## ordered Sn₀.₂Si₀.₃Ge₀.₅ (R3m), -1.5% biaxial strain in the (11-20) plane
GGA-PBE results
lattice constant a: 4.091 Å
lattice constant c: 50.02 Å
density: 4.652 g/cm³
mean distance to the nearest neighbour: 2.461 Å
shortest distance from Si to its first shell of neighbours: 2.389 Å
longest distance from Si to its first shell of neighbours: 2.492 Å